Compound, Space group, Theory, Birefringence magnitude, Optical index n, measured
zinc-blende InP, F-43m, "HSE06+D3, of the electrons alone, at long wavelengths", 0.000, 2.978, "refractive index = 3.45 (zincblende, 298 K)"